{"formula": "Fe1 Ni4 Pd4", "sg": "I4/mmm", "case": "biaxial ε∥ = +3%, (110) plane", "xc": "EAM (force field)", "volume [Å³ per atom]": 13.1}
{"formula": "C6H14Cl2N2O2Zn", "sg": "P-1", "xc": "RS-DDH", "computed band gap [eV]": 7.65}